Computed values

PBEsol on HSE06 geometries gives the Cl–Ca complex (Cl_O–Ca_Ga) in beta-Ga2O3 (charge +2, spin 1, on the Ga site with 4 O at a mean 1.84 Å and the O site with 3 Ga at a mean 1.91 Å, about C1 symmetry, nucleus: Cl with 2 Ga at 2.36 Å and 1 Ca at 2.60 Å, part of the defect, 3.13 Å from the atom with the most spin) a ³⁵Cl NQCC of 15.2 MHz and an integrated spin magnetization in the atom's Voronoi volume of 0.010 electrons.
HSE06 hybrid DFT predicts that Lu on Hf's site next to a vacancy of O in monoclinic HfO2 in P21/c (on the O site with 3 Hf neighbours at a mean 2.08 Å, net spin 0 μB at charge +1 and 1 μB at charge 0, in a metastable form at charge 0) (remark: the host also self-traps holes; such barriers missed their lab check, and real ones can be far lower) has a hole capture barrier Eb (classical, CCD, initial charge state q = 0) of 1.75 eV and a hole capture barrier from Marcus theory (initial charge state 0) of 1.34 eV.
HISS gives a regular Si-Si bond with added H and OH near the interface of SiO2 on Si(001) (z = 0.2 Å into amorphous SiO2, with z = 0 at interface 2) (remark: one site in one model; shallow levels aren't counted; a lower structure may be missing; its depth differs with its charge) a q for all EF within the Si band gap of 0.00 e.
LAK on r2SCAN geometries predicts that an O atom (neighbours Ga at 1.90 Å (which has 3 O), In at 2.21 Å (6 O), In at 2.23 Å (5 O), Zn at 2.35 Å (4 O); 2.82 Å from the defect) at an O vacancy holding one H (charge 0; as H on metal; the missing O was bonded to 2 In, 1 Ga and 1 Zn; nearest metals In at 1.9 Å, In at 2.5 Å, Zn at 2.6 Å, Ga at 2.9 Å and Zn at 3.4 Å) in amorphous InGaZnO4 of low density (4.75 g/cm³) (remark: a learned potential made the glass; it may ionize in a larger cell; this form is never the stable one in HSE06) has a Ns↑ − Ns↓ in the atom's PAW sphere of 0.010 electrons and a p spin population ρp inside the atom's PAW sphere of 0.060 electrons.
harmonic transition-state theory on optB88-vdW//rev-vdW-DF2 predicts that the reaction Ni(dmap)2* → Ni(CH3N(CH3)CHCH(CH3)O)(dmap)* + H* on Ni/Si-terminated NiSi(111) precovered with 2.6 N(CH3)2 per nm² (1.54 nm² cell, dmap: 1-dimethylamino-2-propoxide) (remark: the same calculation in rev-vdW-DF2 missed its lab check on clean surfaces' barriers; the layer rearranges into a higher form than its reference, and a lower one may exist; any barrier to entering the layer is left out; may be too fast, as any rise to the separated fragments isn't counted) has a log10 of the reactive sticking probability at 300 °C, assuming no blocking by the layer of 0.0.
HSE06 hybrid DFT predicts that the O–Zr complex (O_i–Zr_Si) in alpha-quartz SiO2 in P3221 (total magnetic moment 1 μB for q = -1 and 0 μB for q = -2, metastable configuration at q = -1) (remark: such energies were too low in their lab check) has a vertical emission energy for recombination of a conduction band electron with the defect in charge state -1 of 1.63 eV, a vertical photoionisation energy for electron release from charge state -2 of 5.43 eV, a vertical emission energy for radiative capture of a hole by the defect in charge state -2 of 2.39 eV and a vertical valence-band-to-defect transition energy, initial charge -1 of 6.19 eV.
ωB97X-D3(BJ) gives the reactant complex of the gas-phase protolysis Si(CH3)2(N(CH3)2)(OCH3) + CH3OH → Si(CH3)(N(CH3)2)(OCH3)2 + CH4 (calculated as a singlet) a Si–C distance (bond broken in the reaction) of 1.86 Å, a Mayer bond order of the Si–C bond broken in the reaction of 1.20, a H–O distance (bond broken in the reaction) of 0.97 Å, a Mayer bond order of the H–O bond broken in the reaction of 0.95, a r_Si–O (bond formed during the reaction) of 3.70 Å and a silicon-oxygen bond order from Mayer analysis for the bond that the reaction forms of 0.03.
DFT (PBEsol) predicts that the band of the Ge-S stretch of SH bonded to Ge (one mode per cell) at the reacting site after the step S-H* + MoO2Cl2 → S-MoO2Cl* + HCl on fully passivated Ge(100)-2×1 with one SH on each dimer atom along one side of the row and one H on each along the other (supercell cross-section 1.3 nm²) (remark: not checked against measurements; the product may have lower forms; rough, from few k-points) has a total in-plane IR intensity per cell (both components added) of 22 km/mol.
r2SCAN on r2SCAN+rVV10 geometries gives a C atom (in C4F5; bonded to 2 F and C; C-F 1.31 Å, C-C 1.33 Å) of reacted hexafluorobutadiene (split into C4F5 (on Si) and F (on Si)) on Si(100)-(2×1), with one F on each dimer atom (coverage 0.85 per nm²) (remark: other products may be lower) a Bader atomic charge q(C) in the electronic ground state of 1.20 e, a Bader atomic charge q(C) in the core-hole final state, hole charge counted of 0.28 e and a Bader electrons gained by the adsorbate upon core-hole creation (overestimates the charge transfer) of 0.18.
r2SCAN meta-GGA gives TaAl3 in I4/mmm (D0₂₂ structure, uniaxial strain normal to (100), lateral dimensions fixed) (remark: past the first instability in r2SCAN) a separation of the neighboring aluminum atoms pulled apart most under tensile loading to 18% strain of 2.965 Å, a separation of the neighboring aluminum atoms pulled apart most under tensile loading to 21% strain of 3.009 Å, a separation of the neighboring aluminum atoms pulled apart most under tensile loading to 24% strain of 3.054 Å, a separation of the neighboring aluminum atoms pulled apart most under tensile loading to 27% strain of 3.099 Å and a separation of the neighboring aluminum atoms pulled apart most under tensile loading to 30% strain of 3.144 Å.
r2SCAN on HSE06 geometries predicts that the W–Al complex (W_Hf–Al_Hf) in HfZrO4 in Pc (polar orthorhombic phase, Hf and Zr in alternate (001) planes, charge -1, spin 1, about C1 symmetry, nucleus: O with 1 W at 2.09 Å, 2 Zr at 2.14 to 2.29 Å and 1 Hf at 2.25 Å, 2.09 Å from the atom with the most spin) (remark: the sign means little, as η is near 1) has a quadrupolar coupling constant χ of oxygen-17 of 1.51 MHz.
HSE06 ΔSCF on r2SCAN+rVV10 geometries gives an N atom (bonded to 2 C and Si) of intact adsorbed SiMe2(NMe2)2 on fluorinated wurtzite ZnO(10-10) (F coverage 11.9 nm⁻²) (adsorption density 0.75 nm⁻²) (remark: its lab check passed, but had no case like this; the surface is metastable, as it has a lower form; a bond of the surface opens) a binding energy Eb of the nitrogen 1s level with respect to the vacuum level of the surface without adsorbates (calibrated to one measured line) of 405.32 eV.
optB88-vdW on rev-vdW-DF2 geometries predicts that an ordered monolayer of the thiol C12H23F3S (R-SH → RS* + H*, R = 12,12,12-trifluorododecyl, H* on a surface anion) on pristine (-111) facet of monoclinic-phase ZrO2 (2.25 × 10¹⁴ molecules/cm², 1 per cell) (remark: this kind of calculation missed its lab check; such changes were mostly too negative) has a WF shift vs. uncoated substrate (flat-band vacuum-level step) of -0.33 eV.
transition-state theory on PBEsol gives a single Mg adatom at a type-A step edge (square microfacet) of Hf(0001) (remark: the same calculation in r2SCAN+rVV10 missed its lab check on barriers) a terrace diffusion hop rate per path at 25 °C of 1.2e+11 s⁻¹.
HISS gives interstitial O in rutile SnO2 in P42/mnm (net spin 1 μB at charge +1 and 0 μB at charge 0) (remark: such values missed their lab check) a relaxation energy in charge state +1, from the equilibrium geometry of charge state 0 of 1.64 eV, a Huang–Rhys factor S for relaxation in charge state +1 from the geometry of charge state 0 of 63, a 1D effective phonon energy ħΩ, charge +1, +1/0 CCD of 23 meV, a relaxation energy in charge state 0, from the equilibrium geometry of charge state +1 of 1.86 eV, a Huang–Rhys factor S for relaxation in charge state 0 from the geometry of charge state +1 of 55 and a 1D effective phonon energy ħΩ, charge 0, +1/0 CCD of 31 meV.
HSE06 hybrid DFT predicts that the Mg–C complex (Mg_Al–C_N) in AlN (charge -1, spin 1/2, about C3v symmetry, nucleus: Mg with 3 N at 2.01 to 2.02 Å and 1 C at 2.16 Å, part of the defect, 2.16 Å from the atom with the most spin) (remark: the isotropic part lacks core polarization) has a ²⁵Mg A-tensor eigenvalue closest to zero of -10.0 MHz, a magnesium-25 hyperfine interaction along the principal axis of second-strongest coupling of -10.0 MHz and a largest-magnitude ²⁵Mg A-tensor eigenvalue of -21.2 MHz.
ωB97X-D3(BJ) gives the exit-channel complex of the protolysis Al(CH3)2Cl(g) + H2O2(g) → Al(CH3)(OOH)Cl(g) + CH4(g) (calculated as a singlet) an Al–C distance (bond broken in the reaction) of 2.95 Å, a Mayer bond order of the Al–C bond broken in the reaction of 0.14, a H–O distance (bond broken in the reaction) of 2.74 Å, a Mayer bond order of the H–O bond broken in the reaction of 0.00, a r_Al–O (bond formed during the reaction) of 1.77 Å and an aluminum-oxygen bond order from Mayer analysis for the bond that the reaction forms of 1.35.
HISS + transition-state theory with a kT/h prefactor predicts that a Ge dangling bond (backed by three Si) near the interface of SiO2 on relaxed Si0.75Ge0.25(001) (0.5 Å into the Si0.75Ge0.25 from interface 2, total charge +1, reaction: Ge-H + H on an anion → bare Ge + H2) (remark: one path at one site in one model; may include a change elsewhere in the stack; the same calculation in HSE06 missed its lab check) has a log10 of the ZPE-corrected forward rate constant in s⁻¹ at 125 °C of 5.0, a log10 of the ZPE-corrected forward rate constant in s⁻¹ at 400 °C of 8.5, a log10(k_reverse [s⁻¹]) at 125 °C, incl. ZPE of 8.6 and a log10(k_reverse [s⁻¹]) at 400 °C, incl. ZPE of 10.6.
HSE06 hybrid DFT gives the Zn–Y complex (Zn_Al–Y_Al) in sapphire (Al2O3) (charge +1, spin 1, about C1 symmetry, nucleus: O with 3 Al at 1.89 to 2.11 Å, with the most spin) an a_iso(¹⁷O) of -24.9 MHz, a ¹⁷O anisotropic hfi parameter (A∥ − a)/2 of -57.6 MHz, a quadrupolar coupling constant χ of oxygen-17 of -12.2 MHz, an asymmetry of the EFG tensor of 0.26, an integrated spin magnetization in the atom's Voronoi volume of 0.737 electrons and a Ns↑ − Ns↓ in the atom's PAW sphere of 0.012 electrons.
RPBE gives Ti migration along the N-terminated Ir(111)/TiN(111) coincidence interface (16:13 supercell match, relative rotation 13.9°, with the strain (0.8% and 0.8%) applied to TiN) (remark: the same calculation in r2SCAN missed its lab check; an idealized interface) a segregation energy from the energetically most favorable site in bulk iridium (negative if exothermic) of -1.20 eV.
rev-vdW-DF2 predicts that the reaction Ti(CH3CH(CH3)O)4* → Ti(CH3CH(CH3)O)3* + CH3CH(CH3)O* on Si/Ti-terminated C54-TiSi2(131) (axes a < b < c) (remark: the barrier may be too low, as DFT didn't follow the whole path) has a stretched Ti-O bond length in the TS geometry (bond breaking) of 2.78 Å, a TS imaginary mode frequency with a frozen slab (absolute value) of 24 1/cm, a q_Bader(ads) at the TS of -0.39 e and a ZPE difference between transition state and initial state of -0.01 eV.
r2SCAN+rVV10 on r2SCAN geometries gives an extra Ag atom in hydrogenated amorphous silicon carbide (SiC:H) with 42% H (q = 0, mean over supercells) (remark: not checked against measurements; the glass is a bond-switching model; charge or spin leaves the guest in some cells) a migration barrier over 10 Å from the lowest-energy site of 1.20 eV.
r2SCAN+rVV10 predicts that a single Pd adatom at a close-packed step of Mo(110) (remark: the slab's magnetism may be an artefact) has a distance to the nearest Mo atom at the step's foot of 2.58 Å, a Bader charge at the step's foot of -0.63 e and a magnitude of the Hirshfeld-partitioned spin moment at the step foot of 0.00 μ_B.
HSE06-D3(BJ)//r2SCAN+rVV10 gives the reaction In(acnac)3* → In vacancy + In(acnac)3(g) (acnac = 4-iminopent-2-en-2-olate) at a top In atom (originally bonded to 6 F) on InF3(01-12) slab (1.17 nm^2 surface supercell) (remark: not checked against measurements; a state may be metastable; crowded by its periodic images) an E_des(etch product) of 3.74 eV.